According to PBEsol, Hg5SSe4 (R3m) has a volume of 28.1 Å³/atom. According to r²SCAN, NbCo3Si4 (R3) has a volume of 12.2 Å³/atom. At the PET-OMAD-S (machine-learned potential) level, Hg4S2SeTe (Cm) shows a volume of 23.1 Å³/atom. At the SevenNet-0 (machine-learned potential) level, Ge5Si2C (P3m1) (+1.5% uniaxial strain along [11-20]) shows a volume of 19.5 Å³/atom.